First-principles data

r2SCAN gives DyHg3 (P6_3/mmc) a 5d-projected electron count per Dy site in the occupied bands of 2.8, a centroid of the occupied Dy 5d PDOS (EF = 0) of -2.46 eV, a 5d-projected electron count per Hg site in the occupied bands of 9.9 and a centroid of the occupied Hg 5d PDOS (EF = 0) of -7.74 eV.